Computed values

Crystal  Symmetry  Theory  Formation energy referenced to the R-3 phases of CdSiO3 and CdGeO3 [meV/atom]
Cd2SiGeO6  R3  HSE  5.064